{"compound": "slab model of the tetragonal HfO2 (101) surface (P42/nmc, free-standing, 6 cation layers)", "system": "hkl for a 3.6 × 3.6 × 5.2 Å cell, adsorbate-free, 1 Hf → Ba substitution + 1 O vacancy per 45 Å² cell, Ba in cation layer 2 (surface = 1)", "method": "one-shot HSE06 on r2SCAN+rVV10 orbitals and geometries", "remark": "the same calculation in r2SCAN+rVV10 missed its lab check; the doped film is only metastable; includes the doped film's leaving its phase with the dopants in the middle", "segregation energy from the film's middle (negative if favorable) [eV per Ba]": 0.109}